First-principles data

* rhombohedral ordered In₀.₇₅Ga₀.₂₅P in R3m, rhombohedral: GGA-PBEsol heat of formation -0.23 eV/atom
* orthorhombic Na₉Sn₄ in Cmcm, orthorhombic: optB88-vdW (remark: doubtful: it includes the strain energy of another functional's geometry) heat of formation -0.24 eV/atom